DFT results

When the $\mathrm{C_{Si}}$-$\mathrm{C_{Si}}$ complex in 4H-silicon carbide in P6$_{3}$mc (4H polytype, charge +1, spin 1/2, on the quasi-cubic site of Si and the quasi-cubic site of Si, about C1 symmetry, nucleus: C with 1 C at 1.56 Å and 2 Si at 1.90 to 1.91 Å, with the most spin) is calculated with DD-PBE0 on HSE06 geometries, the isotropic HFCC for ¹³C is 86.6 MHz, the anisotropic ¹³C HFC A$_{aniso}$ (A∥ = A$_{iso}$ + 2A_aniso) is 61.0 MHz and the local spin population from Voronoi analysis is 0.664 electrons.

When the $\mathrm{N_{C}}$-$\mathrm{N_{C}}$ complex in cubic diamond (carbon) (charge +1, spin 1/2, about D3d symmetry, nucleus: C with 4 C at 1.53 to 1.55 Å, 2.51 Å from the atom with the most spin, mean of 12 alike) is calculated with PBEsol on HSE06 geometries, the isotropic HFCC for ¹³C is 4.44 MHz, the anisotropic ¹³C HFC A$_{aniso}$ (A∥ = A$_{iso}$ + 2A_aniso) is 0.84 MHz and the local spin population from Voronoi analysis is 0.004 electrons.